CoFe$_3$ [Cmmm, #65], (010) facet, 7.9-Å-thick slab by PBE → workfunction 4.11 eV
Hf$_8$C$_3$N$_5$ [P-1, #2] by PBEsol → density of states within about 0.4 eV of the Fermi energy 0.271 states/eV per atom
trigonal BaSi$_2$ [P-3m1, #164] by RPBE+D3 → density of states within about 0.2 eV of the Fermi energy 0.373 states/eV per atom
TiZr$_2$HfTe$_8$ [P2/m, #10] by PBE+D3(BJ) → heat of formation -0.82 eV atom⁻¹
GaIn$_2$P$_3$ [I-4m2, #119], (100) facet, 8.1-Å-thick slab by PBE → electron affinity 3.90 eV
OsSi [R3, #146], neutral silicon-on-osmium antisite defect (SiOs) (13-fold site), 32-atom supercell at +1% (111) epitaxial strain by PBEsol0 → calculated max. energy gap near E$_F$ 0.706 eV, calculated ε(lowest unoccupied) − ε(highest occupied) 0.000 eV [experimental value: undoped OsSi (P213): band gap = 0.34 eV (direct)]
GaAlNP [P3m1], (11-20) surface, 5.3 Å film by r²SCAN → electron affinity 4.22 eV
Ni$_3$Fe$_6$Ru$_2$Ir [Cmmm, #65] by PBEsol → cell volume per atom 11.6 Å^3/atom